Calculated properties

[DD-PBE0 on HSE06 geometries] monoclinic HfO₂, pair made of a W substitutional on Hf and a Sr substitutional on Hf, charge +1, spin 1/2, about C1 symmetry, nucleus: Hf with 7 O at 2.01 to 2.49 Å, 2.03 Å from the atom with the most spin (remark: this charge is never the stable one; the isotropic part lacks core polarization): isotropic ¹⁷⁷Hf hyperfine coupling a = -22.4 MHz, axial ¹⁷⁷Hf hyperfine coupling b (A∥ = a + 2b) = -0.88 MHz
[HSE06 on r²SCAN geometries] amorphous In-Ga oxide (In:Ga = 1:2), Ga atom (bonded to 4 O at 1.84 to 1.88 Å) (the higher in coupling of 2 such), defect-free, quenched sample 8 (remark: such values missed their lab check; a learned potential made the glass): quadrupole coupling C_Q of ⁷¹Ga = 7.7 MHz
[DD-RSH-CAM] Al₇BN₈ [Cm], Ni substitutional on B, ordered alloy (remark: less sure for a partly filled d or f shell; this method missed its lab check): transition level above valence band (0/-1) = 1.70 eV, transition level below conduction band (0/-1) = 4.19 eV
[HSE06] corundum (Al₂O₃), pair made of a Zn substitutional on Al and a Si substitutional on Al, charge -1, spin 1/2, about C1 symmetry, nucleus: O with 3 Al at 1.80 to 1.92 Å, 2.32 Å from the atom with the most spin (remark: this charge is never the stable one): net p spin on the atom (in its PAW sphere) = 0.050 electrons
[r2SCAN] NiAl [Pm3̄m], Bi diffusing by the vacancy mechanism, Al-site substitutional–vacancy pair, vacancy also on the Al site (remark: in the lowest pair an atom of Ni has filled the Al vacancy and left its own site empty): Bader charge of Bi (in the lowest state) = -0.06 e, magnetic moment of Bi (in the lowest state) = 0 μB, relaxation volume (in the lowest state) = 4.8 Å³, shortest Bi-Ni distance (in the lowest state) = 2.55 Å, shortest Bi-Al distance (in the lowest state) = 2.87 Å
[PBEsol ΔSCF on r²SCAN+rVV10 geometries] Cu(111) (clean surface), As atom (bonded to 3 N, and to Cu of the surface) of intact adsorbed As(NMe2)3, coverage = 1.14/nm2 (remark: not checked against measurements): core-level As 3d5/2 binding-energy shift (relative to As bonded to 3 N in gaseous As(NMe2)3, after adding the adsorbate-free surface's work function) = -0.06 eV
[DD-RSH-CAM] HfZrO4 [P21], Pb on Hf's site, an ordered alloy: distance from the Pb atom to its nearest neighbour, O (charge 0) = 2.06 Å, displacement of the Pb atom from the lattice site (charge 0) = 0.05 Å, distance from the Pb atom to its nearest neighbour, O (charge -2) = 2.25 Å, displacement of the Pb atom from the lattice site (charge -2) = 0.13 Å
[r²SCAN-D4//ωB97X-D3(BJ)] protonolysis reaction TaH(CH₃)₃Cl(g) + H₂(g) → TaH₂(CH₃)₃(g) + HCl(g) (remark: the same calculation in ωB97M-V missed its lab check on transition metals' reaction enthalpies): reaction enthalpy at 298 K = 175.1 kJ/mol
[transition-state theory on r²SCAN+rVV10] AlN(10-10), with one NH2 on each top Al and one H on each top N, reaction N-AlMe(OiPr)* + N2H4 → N-Al(OiPr)(NHNH2)* + CH4 (co-reactant's ligand exchange; following N-H* + AlMe2(OiPr) → N-AlMe(OiPr)* + CH4; the grafted Al is bonded to one N and one NH2 of the surface), 0.93 nm² cell (remark: this method missed its lab check on barriers; a higher saddle may lie on the way; a lower path may exist): log10 of the rate constant of crossing the barrier in s⁻¹ (from the adsorbed state, 300 °C) = -0.6, log10 of the rate constant of crossing the barrier in s⁻¹ (from the adsorbed state, 400 °C) = 1.4
[HSE06 (relaxed in HSE06)] H_i in a-In-La-O (In:La = 5:1) (remark: a learned potential made the glass; probably too shallow; leaves out levels buried in the valence band): standard deviation over sites of the filled Kohn-Sham level of H (charge -1) = 0.29 eV
[DD-PBE0 on HSE06 geometries] quartz (SiO₂) [P3₂21], pair made of a S substitutional on O and a F substitutional on O, charge 0, spin 1/2, about C1 symmetry, nucleus: O with 2 Si at 1.61 to 1.62 Å, 1.62 Å from the atom with the most spin (remark: this charge is never the stable one): isotropic ¹⁷O hyperfine coupling a = -66.8 MHz, axial ¹⁷O hyperfine coupling b (A∥ = a + 2b) = -10.7 MHz, quadrupole coupling eQVzz/h of ¹⁷O = -5.48 MHz, net spin on the atom (in its Voronoi cell) = 0.067 electrons
[rev-vdW-DF2 on r²SCAN+rVV10 geometries] one Ta atom on free-standing pristine monolayer 1H-WSe2, at 2% biaxial tension (remark: not checked against measurements; the top is a crossing of two electronic states; a trap on the path costs more to leave; assumes that the spin changes freely): barrier to pass through the sheet from where it lands = 0.22 eV